Computed values

We ran r2SCAN on CGe₂N₄O₂Si (space group P1, no. 1) and found that its directionally averaged hole effective mass (harmonic mean) is 1.633 mₑ.